First-principles data

Q: What does r2SCAN give for Lu substituting for Hf (6-fold site) in Hf2S2SeTe in P3m1 (1 in 8)?
A: The mean density of states in a window of roughly ±0.4 eV centred on E_F is 0.196 states/eV per atom.

Q: What does PBE0@PBE give for a sheet of Bi5SbTe9 in Cm (1 layer)?
A: The computed bandgap energy is 1.90 eV.

Q: What does SevenNet-l3i5 (machine-learned potential) give for neutral cobalt on the iron site in B2 CoFe (32-atom cell, Fe-rich)?
A: The ΔE_f is 0.21 eV.

Task: estimate the PBE result for orthorhombic platinum monogermanide.
Answer: mean density of states in a window of roughly ±0.2 eV centred on E_F 0.260 states/eV per atom

Task: estimate the PBEsol result for aluminium tantalate in No. 109.
Answer: heat of formation -2.99 eV/atom

Q: What does r2SCAN give for a substitutional lead impurity at the aluminum site (site 1 of 2) in In3Ga3Al2N8 in No. 8 (1 in 4)?
A: The computed widest band gap in the vicinity of the Fermi level is 0.551 eV and the computed HOMO-LUMO energy gap ΔE_HL is 0.000 eV.

Q: What does PBEsol give for a TaNbN(100) slab in No. 129 (7.9 Å film)?
A: The computed bandgap energy is 0.00 eV.

Task: estimate the PBE result for a 2D sheet of HfSSe (remark: doubtful).
Answer: ionization potential (IP) 5.94 eV